Computed values

| Compound | Symmetry | Case | Method | Remark | Result |
|---|---|---|---|---|---|
| barium fluorozirconate (BaZrF$_6$) | Cmme | conduction electrons | HSE06+SOC | The electrons are so heavy that they may hop rather than move in bands, which the calculation assumes | Seebeck coefficient at 900 K (doping 1e+18 per cm³) -842 μV/K; Seebeck coefficient at 900 K (doping 1e+19 per cm³) -643 μV/K; Seebeck coefficient at 900 K (doping 1e+20 per cm³) -445 μV/K; Seebeck coefficient at 900 K (doping 1e+21 per cm³) -246 μV/K |
| RbVO$_2$(IO$_3$)$_2$ | P$\bar{1}$ | conduction electrons | HSE06+SOC | The electrons are so heavy that they may hop rather than move in bands, which the calculation assumes | Seebeck coefficient at 900 K (doping 1e+18 per cm³) -785 μV/K; Seebeck coefficient at 900 K (doping 1e+19 per cm³) -587 μV/K; Seebeck coefficient at 900 K (doping 1e+20 per cm³) -388 μV/K; Seebeck coefficient at 900 K (doping 1e+21 per cm³) -188 μV/K |
| TmRh3C | Pm-3m | electrons | HSE06 | - | Seebeck coefficient at 900 K (doping 1e+18 per cm³) 9 μV/K; Seebeck coefficient at 900 K (doping 1e+19 per cm³) 8 μV/K; Seebeck coefficient at 900 K (doping 1e+20 per cm³) 3 μV/K; Seebeck coefficient at 900 K (doping 1e+21 per cm³) -28 μV/K |
| BaBAsO5 | P3121 | electrons | HSE06+SOC | - | Seebeck coefficient at 900 K (doping 1e+18 per cm³) -553 μV/K; Seebeck coefficient at 900 K (doping 1e+19 per cm³) -356 μV/K; Seebeck coefficient at 900 K (doping 1e+20 per cm³) -172 μV/K |
| ZnAl$_4$As$_4$Se | R3m | conduction electrons | r²SCAN+SOC | - | Seebeck coefficient at 900 K (doping 1e+18 per cm³) -616 μV/K; Seebeck coefficient at 900 K (doping 1e+19 per cm³) -419 μV/K; Seebeck coefficient at 900 K (doping 1e+20 per cm³) -227 μV/K; Seebeck coefficient at 900 K (doping 1e+21 per cm³) -78 μV/K |
| Ag$_2$PbGeS$_4$ | Ama2 | conduction electrons | r²SCAN+SOC | The undoped crystal's own electrons and holes change the coefficient by 10 μV/K or more up to 10¹⁸ per cm³ at 900 K, and the second set's often at heavier doping and lower temperature too. Those values hang on the gap, and on giving electrons and holes the same relaxation time. r2SCAN usually makes a gap too narrow. HSE06 gives these bands a gap of 1.84 eV | Seebeck coefficient at 900 K (doping 1e+18 per cm³) -697 μV/K; Seebeck coefficient at 900 K (doping 1e+19 per cm³) -509 μV/K; Seebeck coefficient at 900 K (doping 1e+20 per cm³) -312 μV/K; Seebeck coefficient at 900 K (doping 1e+21 per cm³) -124 μV/K |
| vacancy-ordered double perovskite cesium titanium(IV) chloride | - | conduction electrons | HSE06+SOC | - | Seebeck coefficient at 900 K (doping 1e+18 per cm³) -829 μV/K; Seebeck coefficient at 900 K (doping 1e+19 per cm³) -630 μV/K; Seebeck coefficient at 900 K (doping 1e+20 per cm³) -432 μV/K; Seebeck coefficient at 900 K (doping 1e+21 per cm³) -233 μV/K |
| ordered Sc$_{0.125}$Al$_{0.875}$N | Cm | conduction electrons | HSE06+SOC | - | Seebeck coefficient at 900 K (doping 1e+18 per cm³) -503 μV/K; Seebeck coefficient at 900 K (doping 1e+19 per cm³) -309 μV/K; Seebeck coefficient at 900 K (doping 1e+20 per cm³) -153 μV/K; Seebeck coefficient at 900 K (doping 1e+21 per cm³) -101 μV/K |